Calculated properties

Q: What does DFT (r2SCAN) give for a free-standing (112̄0) slab, 0.84 nm thick, of Pd₂Al₃ (space group P3̄m1) (4 atomic layers)?
A: The separation of atomic planes 1 and 2 from the top after relaxation is 2.061 Å, the separation of atomic planes 2 and 3 from the top after relaxation is 2.103 Å and the separation of atomic planes 3 and 4 from the top after relaxation is 2.061 Å.

Task: estimate the DFT (r2SCAN) result for a free-standing 1.24 nm thick (111) film of TiSi2 (space group Fddd) (with a the shortest axis and c the longest, 20 atomic layers, both faces Si-terminated and cut 0.28 Å above the next Si layer, with 4.4 N atoms/nm² adsorbed in an ordered layer on the top face).
Answer: separation of atomic planes 1 and 2 from the top after relaxation 0.614 Å, separation of atomic planes 2 and 3 from the top after relaxation 1.042 Å and separation of atomic planes 3 and 4 from the top after relaxation 0.129 Å

Task: estimate the DFT (r2SCAN) result for a free-standing 0.78 nm thick (111) film of OsAl (space group Pm-3m) (9 atomic layers, both faces Al-terminated).
Answer: separation of atomic planes 1 and 2 from the top after relaxation 0.715 Å, separation of atomic planes 2 and 3 from the top after relaxation 0.786 Å and separation of atomic planes 3 and 4 from the top after relaxation 1.053 Å

Q: What does DFT (r2SCAN) give for a free-standing (111) slab, 0.71 nm thick, of metallic silver (space group Fm3̄m) (3 atomic layers, with 6.9 H atoms/nm² adsorbed in an ordered layer on the top face) (remark: the adsorbed layer is unstable against desorbing as molecules)?
A: The separation of atomic planes 1 and 2 from the top after relaxation is 2.406 Å and the separation of atomic planes 2 and 3 from the top after relaxation is 2.362 Å.

Q: What does DFT (r2SCAN) give for a free-standing (112̄0) slab, 2.94 nm thick, of tantalum(III) nitride (space group P6̄m2) (20 atomic layers) (remark: magnetic here, unlike the bulk, perhaps spuriously)?
A: The separation of atomic planes 1 and 2 from the top after relaxation is 1.339 Å, the separation of atomic planes 2 and 3 from the top after relaxation is 1.495 Å and the separation of atomic planes 3 and 4 from the top after relaxation is 1.466 Å.

Q: What does DFT (r2SCAN) give for a free-standing (0001) slab, 0.65 nm thick, of osmium (space group P6₃/mmc) (3 atomic layers, with 7.7 N atoms/nm² adsorbed in an ordered layer on the top face)?
A: The separation of atomic planes 1 and 2 from the top after relaxation is 2.139 Å and the separation of atomic planes 2 and 3 from the top after relaxation is 2.100 Å.

Task: estimate the DFT (r2SCAN) result for a free-standing (100) slab, 0.8 nm thick, of copper dialuminide (space group I4/mcm) (8 atomic layers, both faces Al-terminated and cut 1.09 Å above the next Al layer, with 3.5 Cl atoms/nm² adsorbed in an ordered layer on the top face).
Answer: separation of atomic planes 1 and 2 from the top after relaxation 0.953 Å, separation of atomic planes 2 and 3 from the top after relaxation 0.829 Å and separation of atomic planes 3 and 4 from the top after relaxation 1.041 Å

Task: estimate the DFT (r2SCAN) result for a free-standing (101) slab, 1.65 nm thick, of diplatinum silicide (space group I4/mmm) (15 atomic layers, both faces Pt-terminated and cut 0.82 Å above the next Si layer).
Answer: separation of atomic planes 1 and 2 from the top after relaxation 0.522 Å, separation of atomic planes 2 and 3 from the top after relaxation 0.920 Å and separation of atomic planes 3 and 4 from the top after relaxation 1.596 Å